Calculated properties

Al on the Mo site at the coincidence interface between tetragonal MoSi₂(110) and Ta-terminated TaN(0001) in the WC structure (solute at its lowest-energy site, one per 0.71 nm², with TaN strained 2.8% and 2.5% to fit a 4:9 surface-cell match at 0.1° rotation) was studied in r2SCAN (remark: an idealized interface, with no sites tried inside the TaN), where its nearest Si neighbor distance of the Al solute equals 2.42 Å, its nearest Ta neighbor distance of the Al solute equals 2.69 Å, its nearest Mo neighbor distance of the Al solute equals 2.91 Å, its atoms-in-molecules (AIM) charge of the Al solute atom equals 1.44 e and its site volume of the Al solute from Voronoi tessellation equals 14.5 Å³.